DFT results

r2SCAN+rVV10 gives the reaction O-H* + O-GeI3* → (O)2GeI2* + HI (later ligand exchange; following O-H* + GeI4 → O-GeI3* + HI; the grafted Ge is bonded to one O of the surface) on amorphous SiO2 with 4.1 OH per nm² (1.45 nm² cell) (remark: one patch of a glass that a learned potential made) a zero-point correction to the activation barrier of -0.05 eV and a change in zero-point energy on reaction to the separated products of -0.15 eV.